Calculated properties

PBEsol+DMFT predicts that a substitutional Mn impurity at the Cu site in černýite (Cu2CdSnS4) (1 in every 8 substituted) has a largest screened d-shell local moment in the paramagnetic phase of 4.754 μB and a highest instantaneous on-site magnetic moment of the d electrons of 4.781 μB.